DFT results

With r²SCAN+D3(BJ), we obtain for Sc₃In₂P₄N (Cm) (remark: doubtful: the cell and its end members may not have kept one structure) a mixing energy relative to In₂Sc₃N₅ and In₂Sc₃P₅ in the C2/m structure of 95.71 meV per atom. Calculations on Sc₃In₂P₂N₃ (C2/m) with PET-OMAD-S (machine-learned potential) (remark: doubtful: the cell and its end members may not have kept one structure) yield a mixing energy relative to In₂Sc₃N₅ and In₂Sc₃P₅ in the C2/m structure of 196.1 meV per atom.